With PBEsol, we obtain for the band of the symmetric C-H stretch of CH2 bonded to C and Ga (one mode per cell) at the reacting site after the step O-H* + GaEt3 → O-GaEt2* + C2H6 on hydroxylated monoclinic HfO2(-111), with 2.3 terminal OH and 2.3 bridging OH per nm² (1.3 nm² cell) (remark: not checked against measurements; the product may have lower forms) an infrared band strength per cell for out-of-plane polarisation of 0.1 km/mol.